| Crystal | Space group | System | Functional | Result |
|---|---|---|---|---|
| AgBS$_{2}$ | I$\bar{4}$2d | - | DFT-PBE | formation energy per atom -0.24 eV/atom |
| Si$_{4}$C$_{3}$Ge | Pmm2 | Ge$_\text{Si}$[0] (next to 2 C), cell size N$_{atoms}$ = 32 | DFT (r2SCAN) | average outward relaxation of the first-neighbor shell around the defect 0.088 Å; maximum atomic displacement in the host lattice 0.426 Å |